Computed values

An In atom (bonded to 5 O at 2.02 to 2.25 Å) in amorphous In-Zn oxide (In:Zn = 1:5) (defect-free, quenched sample 3) was studied in HSE06 on r2SCAN geometries (remark: such values missed their lab check, which had only other elements; a learned potential made the glass), where its ¹¹⁵In C_Q equals -192 MHz.
an interstitial B atom beneath the ScSi(010) surface with Sc termination (axes c < a < b, 1.7 B atoms/nm², most stable site up to 2.15 Å deep) was studied in rev-vdW-DF2 (remark: this method missed its lab check on pure metals; run without spin, though it may be magnetic; metastable, as a structure with a displaced host atom lies over 1 eV lower), where its incorporation energy of B with μ_B = E(BH3) − 3/2 E(H2) (gas-phase molecules, negative when exothermic) equals 0.60 eV and its energy relative to the B adatom equals -0.01 eV.
Within HISS, a Si vacancy near the 4H-SiC/nitrided SiO2 interface, polar faces (0.6 Å into the 4H-SiC from interface 1, the Si face, (0001), of 4H-SiC against nitrided SiO2, at a site bonded to 3 C + 1 N, Fermi level at the VBM of 4H-SiC, against Si) (remark: one site in one model; the defect moves or rebonds away from this site; not checked against measurements) is found to have an E_f (q = +2) of 4.37 eV, an E_f (q = +1) of 5.85 eV and an E_f (q = 0) of 8.32 eV.
Nb solute atom at the [001] symmetric tilt Σ5 (310) grain boundary in face-centred cubic Rh (substituting for Rh 1.8 Å from the boundary plane, one solute atom per 0.91 nm²) was studied in r²SCAN (remark: this method missed its lab check), where its ΔE_seg (bulk Rh substitutional reference, negative = exothermic segregation) equals 0.07 eV.
perovskite SrHfO3 with 1 W for Hf and 1 Sr vacancy in 8 formula units (lowest arrangement found, stress-free, space group P1) was studied in DD-PBE0 on r2SCAN+rVV10 geometries (remark: not checked against measurements), where its theoretical bandgap equals 4.4 eV.
Within LDA, wurtzite AlN with Mg on 16.7% of the cation sites and Si on 16.7% of the cation sites ((0001) film at +3% biaxial strain, one quasi-random Al32Mg8Si8N48 cell, uniform polarization reversal through the layered hexagonal structure) (remark: the same calculation in r2SCAN+rVV10 missed its lab check; real films switch at far lower fields) is found to have a theoretical intrinsic coercivity from the steepest slope of the polarization-reversal path, forward of 22.8 MV/cm and an intrinsic coercive field from the maximum slope of the switching path, backward of 22.8 MV/cm.
Within rev-vdW-DF2, Al(C2H5)3 adsorbed at 7.3 Br nm⁻² precoverage on the Al-terminated γ-TiAl(110) surface (1.37 nm² cell) (remark: the surface itself rearranges; the layer has a lower arrangement that the search missed; may include a further rebuilding of the surface) is found to have a shortest adsorbate-to-substrate C–Al bond distance of 2.06 angstrom, a d_max(Al-C) within the adsorbate of 2.36 angstrom and a maximum C–C bond distance in the adsorbate of 1.54 angstrom.
Cadmium replacing zirconium in ordered Hf0.5Zr0.5O2 [P21, #4] (an ordered alloy) was studied in r2SCAN with HSE06 band edges (remark: a further charge may be stable), where its highest stable charge state equals 0.00 e and its lowest stable charge state equals -2 e.
Within PBE0-D3(BJ)//ωB97X-D3(BJ), the gas-phase oxidative addition Rh(C2H4)2(acac) + HBr → RhH(C2H4)2(acac)Br (acac: acetylacetonate) (remark: the same calculation in ωB97M-V missed its lab check on transition metals' reaction enthalpies) is found to have an enthalpy change from reactants to products at 298 K of -7.4 kJ/mol.
A surface Hf atom (bonded to 6 O, and to Cl of the adsorbate; 1.8 Å below the adsorbate-free surface's top heavy atom) beside the adsorbed product of the step O-H* + VOCl3 → O-VOCl2* + HCl on hydroxyl-covered monoclinic HfO2(-111) with OH densities of 2.3 nm⁻² (terminal) and 2.3 nm⁻² (bridging) (coverage 0.76 per nm²) was studied in r2SCAN on r2SCAN+rVV10 geometries (remark: the product may have lower forms), where its ground-state partial charge on Hf from Bader analysis equals 2.63 e and its Q_Bader of Hf (final state, incl. core-hole charge) equals 2.77 e.
Within HSE06, an N vacancy with added 2 H near the interface of pseudomorphic Al0.25Ga0.75N on GaN(0001) (1.0 Å into the Al0.25Ga0.75N from interface 1, the Ga face, (0001), of GaN against Al0.25Ga0.75N) (remark: one site in one model) is found to have a net spin polarization N↑ − N↓ in charge state -1 of 0.00 μB.
Within r2SCAN on r2SCAN+rVV10 geometries, a Mo atom (bonded to O and 4 Cl, and to 2 O of the surface) of intact adsorbed MoOCl4 on hydroxylated m-ZrO2(-111) at a bridging OH coverage of 4.5 nm⁻² (coverage 0.75 per nm²) (remark: a bond of the surface opens) is found to have a ground-state partial charge on Mo from Bader analysis of 2.49 e.
A vacancy of B in h-BN [P63/mmc] (net spin 2 μB at charge -1 and 1 μB at charge -2) was studied in r²SCAN (remark: other motions may carry the capture; one vibration describes it poorly; the carrier changes its orbital on the way; such barriers missed their lab check, and real ones can be far lower), where its ΔEb for e⁻ capture (Marcus), initial charge state -1 equals 0.03 eV.
Bromine trapped by the titanium vacancy in pentatitanium trisilicide (Ti5Si3) [P63/mcm, #193] (the lowest of the inequivalent Ti sites, Br next to 5 Ti and 3 Si, including the vacancy's formation, Br taken from Br2 gas, removed Ti referred to the pure element) was studied in PBEsol on rescaled r2SCAN geometries (remark: not checked against measurements), where its solution energy E_sol excluding zero-point energy equals 2.03 eV and its solution energy including r2SCAN zero-point energy equals 2.06 eV.
SiCl(CH3)3 + CH3CH2OH → Si(CH3)3(OCH2CH3) + HCl (gas-phase protonolysis) was studied in ωB97M-V//ωB97X-D3(BJ), where its enthalpy change from reactants to products at 298 K equals 4.3 kJ/mol, its reaction free energy ΔG at 100 °C and 1 bar equals 10.5 kJ/mol, its reaction free energy ΔG at 200 °C and 1 bar equals 12.9 kJ/mol, its reaction free energy ΔG at 300 °C and 1 bar equals 15.4 kJ/mol and its reaction free energy ΔG at 400 °C and 1 bar equals 17.8 kJ/mol.
Within HISS + transition-state theory with r2SCAN prefactors, interstitial H in amorphous Ga-Zn-O with an Ga/Zn atomic ratio of 1/1 (mean over sites) (remark: a learned potential made the glass; not checked against measurements; in r2SCAN it would probably ionise first at some sites) is found to have a log10 rate constant (s⁻¹) at 100 °C for M–H → M′–H transfer over the lowest barrier, q = -1 of 1.6.
Within r2SCAN+rVV10, a gain peak (mostly the O-H stretch of hydrogen-bonded OH bonded to Si; the higher in wavenumber of 2 such) in the infrared difference spectrum (after less before, reacting groups only, field normal to the surface, 20 cm-1 line width) of the step Hf-O-H* + GaMe3 → Hf-O-GaMe2* + CH4 (earlier: HfCl4 binds at O-H and loses Cl as HCl, then H2O replaces the grafted group's Cl with OH, releasing HCl (three times)) on α-cristobalite SiO2(101) surface with 4.9 single silanol groups per nm² (1.6 nm² cell) (remark: not checked against measurements; the product may have lower forms) is found to have a gain in integrated IR intensity per cell, taken as that of one line of matching height of 180 km/mol.
Within r²SCAN, platinum (Pt) [Fm-3m, #225] (in tension along [111], other stresses relaxed) (remark: a lower, probably false magnetic state was set aside; sensitive to the electronic smearing) is found to have a true tensile stress at 1% strain of 1.40 GPa and a true tensile stress at 2.5% strain of 3.60 GPa.
grain-boundary diffusion of S along the (11-22)[1-100] symmetric tilt boundary of hcp Ru was studied in RPBE (remark: the same calculation in r2SCAN missed its lab check), where its ΔE_sub of S relative to the most stable S state there equals 0.00 eV, its energy of the S–vacancy pair on the Ru lattice sites above the S ground-state configuration there equals 1.09 eV and its energy difference between the S interstitial or interstitialcy and the most stable state of S there equals 0.18 eV.
Within HSE06, iron replacing hafnium in zircon-type hafnium(IV) silicate (charge 0, spin 3, about C1 symmetry, nucleus: Fe with 6 O at 1.99 to 2.14 Å, part of the defect and with the most spin) (remark: transition-metal guests' couplings missed their lab check; the ground state is unsure; the orbital term is left out, and may be large) is found to have a principal value of A(⁵⁷Fe) closest to zero of -18.2 MHz, a principal value of A(⁵⁷Fe) with the middle absolute value of -18.7 MHz, a principal ⁵⁷Fe hyperfine coupling constant of largest magnitude of -18.8 MHz and a core spin-polarisation part of the isotropic HFCC a_iso of ⁵⁷Fe of -25.6 MHz.
Si-N bond breaking by H2O at the SiF2-NH site of the silicon nitride ring model SiF2NH(SiH2NH)3 in water (3 further explicit waters, in pure water, associative path) was studied in r2SCAN-D4/SMD//B3LYP-D4 (remark: this method missed its lab check; the change with temperature is unreliable; ωB97M-V's Si-N barriers are far below those from measured etch rates), where its common logarithm of the transition-state theory (TST) rate per bond per second in pure water at 80 °C equals 6.0 and its common logarithm of the transition-state theory (TST) rate per bond per second in pure water at 160 °C equals 5.7.
Within PBEsol, the band of the symmetric Zn-F stretch of F bonded to three Zn (6 modes per cell) on fluorinated wurtzite ZnO(0001), with 5.6 bridging F per nm² (1.1 nm² cell) (remark: not checked against measurements; the slab has an unscreened polarization field; less sure, as it couples to atoms that were held; rough, from few k-points) is found to have an IR intensity per cell summed over both in-plane directions of 58 km/mol.
An ordered monolayer of the amine C12H27N (R-NH2 → RNH2*, R = dodecyl) on pristine (110) surface of rutile SnO2 (2.33 molecules per nm², 1 per cell) was studied in rev-vdW-DF2 (remark: this kind of calculation missed its lab check; sensitive to the slab's thickness), where its height of the monolayer's topmost atom above that of the uncoated surface, excluding hydrogen atoms equals 6.9 angstrom.
Nitrogen replacing carbon complexed with titanium replacing silicon in 4H-carborundum [P63mc, #186] (in its lowest form at each charge) was studied in HSE06 (remark: not checked against measurements), where its defect level E(+1/0) − Ev, hydrostatic strain with ΔV/V₀ = -1.5% equals 2.226 eV, its defect level E(+1/0) − Ev, hydrostatic strain with ΔV/V₀ = +1.5% equals 2.143 eV, its ε(+1/0) − E_VBM at -2% biaxial (001) strain equals 2.238 eV, its ε(+1/0) − E_VBM at +2% biaxial (001) strain equals 1.964 eV, its defect level E(+1/0) − Ev in the most stable orientation, uniaxially stressed along [100] to -1% strain equals 2.162 eV and its defect level E(+1/0) − Ev in the most stable orientation, uniaxially stressed along [100] to +1% strain equals 2.127 eV.